DFT results

Compound; Method; Remark; Forward barrier from the local minimum just before the transition state [eV]; Reverse barrier from the local minimum just after the transition state [eV]
reaction CNH2* → NH2* + C* on NiSi(010); non-spin-polarized r²SCAN+rVV10//rev-vdW-DF2; "the same calculation in rev-vdW-DF2 missed its lab check; these minima needn't be the lowest"; 0.517; 1.484